Computed values

rev-vdW-DF2 predicts that the band of the rock of CH2 bonded to C and N (mixed with the rock of CH3 bonded to C; 2 modes per cell) at the reacting site after the step O-H* + SiMe3(NEt2) → O-SiMe2(NEt2)* + CH4 on a-SiO₂ terminated by OH at an areal density of 4.1 nm⁻² (computational cell 1.5 nm² in area) (remark: such values missed their lab check in r2SCAN+rVV10; one small patch, and a learned potential made the glass; the product may have lower forms) has an intensity-weighted band centre (harmonic) of 760 cm^-1.